Calculations on magnesium pyroarsenate (space group C2/m) (at 15 GPa) with PBEsol0 yield a minimum optical phonon frequency ω_min at the Γ point (imaginary modes negative) of -114.9 cm⁻¹.

With PBEsol, we obtain for Cd3S5SeZn3 (space group P3m1) a minimum optical phonon frequency ω_min at the Γ point (imaginary modes negative) of 27.45 cm⁻¹.

Calculations on L12 Fe3Ge (uniaxially strained by -2% along [111]) with HSE06 yield a minimum optical phonon frequency ω_min at the Γ point (imaginary modes negative) of 193.8 cm⁻¹.

With GFN1-xTB (tight binding), we obtain for Ga5InP6 (space group P31m) a minimum optical phonon frequency ω_min at the Γ point (imaginary modes negative) of 66.02 cm⁻¹.

With PBEsol, we obtain for NaFeO6Cl (space group P312) a minimum optical phonon frequency ω_min at the Γ point (imaginary modes negative) of 146.4 cm⁻¹.

With r²SCAN, we obtain for Al3Rh2Ti (space group P4/mmm) ((001)-plane biaxial strain: +1.5%) a minimum optical phonon frequency ω_min at the Γ point (imaginary modes negative) of 114.7 cm⁻¹.

Calculations on As2BRb3 (space group C2/c) (at 3 GPa) with PBEsol yield a minimum optical phonon frequency ω_min at the Γ point (imaginary modes negative) of 45.16 cm⁻¹.

With HSE06, we obtain for CaCo2Si2 (space group I4/mmm) ((001)-plane biaxial strain: -1.2%) a minimum optical phonon frequency ω_min at the Γ point (imaginary modes negative) of 223.2 cm⁻¹.

With PBEsol, we obtain for Al3InP3Sb (space group P3m1) a minimum optical phonon frequency ω_min at the Γ point (imaginary modes negative) of 45.07 cm⁻¹.

Calculations on Mg4OTe3 (space group P-43m) with HSE06 yield a minimum optical phonon frequency ω_min at the Γ point (imaginary modes negative) of 57.96 cm⁻¹.

With LDA, we obtain for BiCoS (space group Pmn21) a minimum optical phonon frequency ω_min at the Γ point (imaginary modes negative) of 89.49 cm⁻¹.

With rVV10, we obtain for Ga3InSTe3 (space group P3m1) ((0001)-plane biaxial strain: -2%) a minimum optical phonon frequency ω_min at the Γ point (imaginary modes negative) of 17.20 cm⁻¹.

Calculations on In2OY4 (space group I4/mmm) with PBEsol yield a minimum optical phonon frequency ω_min at the Γ point (imaginary modes negative) of 73.33 cm⁻¹.

With HSE06, we obtain for cobalt digermanide (space group Pnnm) (lattice parameters set to IrGe2 values) a minimum optical phonon frequency ω_min at the Γ point (imaginary modes negative) of 40.36 cm⁻¹.

Calculations on RbLiWO4 (space group I-4) (-3.6% uniaxial strain along [001]) with LDA yield a minimum optical phonon frequency ω_min at the Γ point (imaginary modes negative) of 89.77 cm⁻¹.

With SG4, we obtain for half-Heusler ZrNiGe (space group F-43m) (-1.5% biaxial strain in the (001) plane) a minimum optical phonon frequency ω_min at the Γ point (imaginary modes negative) of 214.4 cm⁻¹.

Calculations on RuCoAl (space group Cmcm) (+0.8% biaxial strain in the (001) plane) with r²SCAN yield a minimum optical phonon frequency ω_min at the Γ point (imaginary modes negative) of 36.52 cm⁻¹.

Calculations on Hf2RuZn (space group P4/mmm) with PET-OMat-S (machine-learned potential) yield a minimum optical phonon frequency ω_min at the Γ point (imaginary modes negative) of 87.06 cm⁻¹.

Calculations on SrCaAu2Zn (space group Imm2) with PET-OMat-S (machine-learned potential) yield a minimum optical phonon frequency ω_min at the Γ point (imaginary modes negative) of 53.10 cm⁻¹.

With SevenNet-l3i5 (machine-learned potential), we obtain for Al4Ge2Sc3 (space group P-62m) a minimum optical phonon frequency ω_min at the Γ point (imaginary modes negative) of 99.17 cm⁻¹.

Calculations on Cs2F4KRb (space group P2/m) (lattice parameters set to Cs2RbTlF4 values) with HSE06 yield a minimum optical phonon frequency ω_min at the Γ point (imaginary modes negative) of 42.92 cm⁻¹.

With r²SCAN, we obtain for Cs2RbPF6 (space group Fm-3m) a minimum optical phonon frequency ω_min at the Γ point (imaginary modes negative) of -209.3 cm⁻¹, a mean high-frequency relative permittivity of 2.457, a zero-frequency electronic refractive index (directional average) of 1.567 and a birefringence (n_e − n_o) of 0.000.

Calculations on LaSc2F3At6 (space group Cm) with r²SCAN+D3(BJ) yield a minimum optical phonon frequency ω_min at the Γ point (imaginary modes negative) of 42.81 cm⁻¹.

With PBEsol, we obtain for HfTi2C3 (space group P3m1) a minimum optical phonon frequency ω_min at the Γ point (imaginary modes negative) of 113.7 cm⁻¹.